| Compound | Symmetry | System | Theory | Remark | Result |
|---|---|---|---|---|---|
| ordered Ta₀.₅Nb₀.₅C | C2/m, no. 12 | uniaxial strain ε = -1.6% along [001] | r²SCAN | - | N(E) within ~0.2 eV of E_F 0.340 states/eV per atom; strain energy 4.476 meV atom⁻¹; uniaxial tensile stress (negative in compression) -8.034 GPa |
| molybdenum chromium boride MoCrB₈ | C2/m, no. 12 | under 9 GPa | GGA-PBE | - | N(E) within ~0.2 eV of E_F 0.097 states/eV per atom |
| shandite-type In₂Ni₃S₂ | - | - | r²SCAN | - | N(E) within ~0.2 eV of E_F 0.404 states/eV per atom |
| PbSiGe₂ | P-4m2, no. 115 | - | AM05 | doubtful | N(E) within ~0.2 eV of E_F 0.096 states/eV per atom |
| B2 OsHf | - | (111) in-plane biaxial strain of -1% | PW91 | - | N(E) within ~0.2 eV of E_F 0.145 states/eV per atom; strain energy 4.216 meV atom⁻¹; average in-plane normal stress (+ tensile, − compressive) -3.944 GPa |
| PdNi3 | Fm-3m | at 3 GPa | GGA-PBE | - | N(E) within ~0.2 eV of E_F 1.514 states/eV per atom; average Fermi velocity 2.484 10⁵ m/s; spin polarisation in the vicinity of the Fermi level -64.40 %; maximum local spin moment 0.653 Bohr magnetons |
| Fe3Ni3C2 | C2 | -3% uniaxial strain along [001] | GGA-PBEsol | - | N(E) within ~0.2 eV of E_F 0.792 states/eV per atom; spin polarisation in the vicinity of the Fermi level -32.67 %; maximum local spin moment 1.843 Bohr magnetons; strain energy 6.160 meV atom⁻¹; uniaxial tensile stress (negative in compression) -6.504 GPa |
| titanium carbide Ti₄C₃ | R3m, no. 160 | uniaxial strain ε = +2% along [0001] | r²SCAN | - | N(E) within ~0.2 eV of E_F 0.409 states/eV per atom |
| TiHf₂CN₂ | I4mm, no. 107 | (001) in-plane biaxial strain of +1% | GGA-PBE | - | N(E) within ~0.2 eV of E_F 0.329 states/eV per atom |
| titanium monoxide | P-6m2, no. 187 | - | GGA-PBEsol | doubtful | N(E) within ~0.2 eV of E_F 0.033 states/eV per atom |
| Pd3AlPb2Br2 | Imm2 | - | rev-vdW-DF2 | doubtful: the k-mesh, or the interpolation on it, may be too coarse | N(E) within ~0.2 eV of E_F 0.350 states/eV per atom |
| Fe-Cd-Sn compound Fe₃CdSn | R3m, no. 160 | (0001) in-plane biaxial strain of +0.75% | GGA-PBE | - | N(E) within ~0.2 eV of E_F 0.929 states/eV per atom; spin polarisation in the vicinity of the Fermi level -43.55 %; maximum local spin moment 2.266 Bohr magnetons; strain energy 0.836 meV atom⁻¹; average in-plane normal stress (+ tensile, − compressive) 1.443 GPa |
| tungsten aluminum boride WAlB₃ | Cm, no. 8 | - | GGA-PBEsol | - | N(E) within ~0.2 eV of E_F 0.095 states/eV per atom |
| hcp ruthenium metal | - | -3.6% biaxial strain parallel to (11-20), zero out-of-plane strain | GGA-PBEsol | - | N(E) within ~0.2 eV of E_F 0.706 states/eV per atom; average Fermi velocity 7.197 10⁵ m/s; strain energy 105.7 meV atom⁻¹; average in-plane normal stress (+ tensile, − compressive) -38.24 GPa |
| Li-Er-Ta compound LiErTa | P6₃/mmc, no. 194 | - | LDA+U | - | N(E) within ~0.2 eV of E_F 2.885 states/eV per atom; spin polarisation in the vicinity of the Fermi level -63.23 %; maximum local spin moment 2.575 Bohr magnetons |
| Au-Zn-Al compound AuZn₄Al₅ | Cm, no. 8 | using the AuCu₄Al₅ cell parameters | SCAN | - | N(E) within ~0.2 eV of E_F 0.339 states/eV per atom |